YRu2P2 [I4/mmm], +3.38% shear strain between [100] and [001]
functional: hybrid DFT (HSE06)
theoretical band gap: 0.00 eV

MgCoGe [P4/nmm], +0.75% biaxial strain in the (001) plane
functional: HISS
theoretical band gap: 0.00 eV

SrVNO2 [Ima2], on the lattice of SrNbNO2
functional: evGW@r2SCAN
theoretical band gap: 3.85 eV

Na2PbI4 [Cmmm], +2.4% biaxial strain in the (001) plane, other dimensions held
functional: TASK
theoretical band gap: 4.30 eV

MgCd2Zn2S5 [Imm2]
functional: hybrid DFT (HSE06)
theoretical band gap: 2.87 eV

La2Cu2Sn [Cmmm]
functional: HISS
theoretical band gap: 0.00 eV

Al5NP4 [Imm2]
functional: hybrid DFT (HSE06)
theoretical band gap: 1.26 eV

GaAl2P3 [P3m1], at 1 GPa
functional: HSEsol
theoretical band gap: 2.13 eV